DFT results

Q: What does r2SCAN give for C14 Laves phase YRe2 (spin polarisation off)?
A: The energy of formation is -0.23 eV per atom.
When YRe2 (P63/mmc) is measured, the formation enthalpy is -32.45 kcal/mol, or -0.4691 eV/atom (298 K).

Task: estimate the r2SCAN result for hexagonal Ru3Rh(0001) (#194).
Answer: surface energy 2.68 J/m²

Task: estimate the r2SCAN result for tetragonal Zr4Cu3As8(001) (#115).
Answer: adsorption energy of O by r2SCAN -0.346 eV, adsorption energy of OOH by r2SCAN 2.83 eV and adsorption energy of O less that of OOH by r2SCAN -3.18 eV

Task: estimate the HSE06 result for vanadium dioxide(B) (#12).
Answer: theoretical least direct gap 1.76 eV, density 4.07 g/cm³ and energy above competing phases -28 meV/atom
Experimentally, it has a density of 4.05 g/cm³ (VO2(B)).

Task: estimate the HSE06 result for tetragonal magnesium orthotitanate (#91).
Answer: energy of formation -3.02 eV per atom
Experiment gives Mg2TiO4 (Fd-3m) a formation enthalpy of -2164 kJ/mol (298 K).

Task: estimate the r2SCAN+rVV10 result for hexagonal iron disilicide(0001) (#180) (spin polarisation off).
Answer: surface energy 0.52 J/m²

Q: What does r2SCAN+rVV10 give for Ag3CdSbSi2Se5 (P1) (no spin)?
A: The theoretical band gap is 0.24 eV.

Task: estimate the r2SCAN result for cubic Rh7Ge (#225).
Answer: net moment 0.00 μB per atom

Q: What does r2SCAN give for monoclinic SrLaMgRuO6(11-2) (#7) (remark: may be polar)?
A: The surface energy is 1.52 J/m².

Q: What does r2SCAN+rVV10 give for monoclinic InAsTe3 (#14)?
A: The energy of formation is -0.09 eV per atom.

Task: estimate the r2SCAN result for monoclinic Ba3Si4P6 (#11).
Answer: density 3.72 g/cm³, energy above competing phases -1 meV/atom and cohesive energy 4.29 eV/atom

Q: What does r2SCAN give for orthorhombic Ra3WN4 (#61)?
A: The energy of formation is -0.98 eV per atom.